{"formula": "tetragonal ReAl", "sg": "P4/nmm", "xc": "r²SCAN+rVV10, from the Fermi surface", "average Drude plasma frequency [eV]": 2.15}